DFT results

reaction cyclo[C(CH3)(CHC(CH3)(O))OSi]* → SiC(CH3)(CHC(CH3)(O))(O)* on Rh(100) | harmonic transition-state theory on rev-vdW-DF2 (remark: this method missed its lab check on barriers; further bonds break past the saddle) | log10 of the forward rate constant in s⁻¹ (200 °C): -9.8 | log10 of the forward rate constant in s⁻¹ (300 °C): -5.9 | log10 of the forward rate constant in s⁻¹ (400 °C): -3.2 | log10 of the backward rate constant in s⁻¹ (300 °C): 8.8
GaN, B_Ga-Mn_Ga complex, charge +1, spin 3/2, about C1 symmetry, nucleus: Ga with 4 N at 1.93 to 2.00 Å, 3.25 Å from the atom with the most spin | HSE06 hybrid DFT (remark: the isotropic part lacks core polarization) | principal ⁶⁹Ga hyperfine value (smallest in size): 24.0 MHz | principal ⁶⁹Ga hyperfine value (middle in size): 24.2 MHz | principal ⁶⁹Ga hyperfine value (largest in size): 28.5 MHz